Simulation summary

DFT-r2SCAN run on BaAl2O4 (space group P6322) finished: electronic permittivity by r2SCAN = 2.86
DFT-r2SCAN run on AsLiNa2 (space group P63/mmc, no. 194) finished: electronic permittivity by r2SCAN = 6.49
DFT-r2SCAN run on Ba2LuNbO6 (space group I4/m, no. 87) finished: electronic permittivity by r2SCAN = 4.54
DFT-r2SCAN run on Cl2Mg2NaP (space group P-3m1, no. 164) finished: electronic permittivity by r2SCAN = 3.73
DFT-r2SCAN run on Cl2I2Nb (space group Immm, no. 71) finished: electronic permittivity by r2SCAN = 5.99
DFT-r2SCAN run on BeNaP (space group P63/mmc, no. 194) finished: electronic permittivity by r2SCAN = 6.56
DFT-r2SCAN run on rock-salt NaF (space group Fm-3m) finished: electronic permittivity by r2SCAN = 1.82 [measured: electronic permittivity = 1.7 (from n squared)]
DFT-r2SCAN run on Cl6In3Y (space group P21/c, no. 14) finished: electronic permittivity by r2SCAN = 4.18
DFT-r2SCAN run on Cu2F12Sr5 (space group I4/mmm, no. 139) finished: electronic permittivity by r2SCAN = 2.59
DFT-r2SCAN run on BeGaBS4 (space group I-4) finished: electronic permittivity by r2SCAN = 5.99
DFT-r2SCAN run on KSiBO4 (space group Cm) finished: electronic permittivity by r2SCAN = 2.54
DFT-r2SCAN run on RbBF4 (rubidium tetrafluoroborate) (space group I-42m, no. 121) finished: electronic permittivity by r2SCAN = 1.73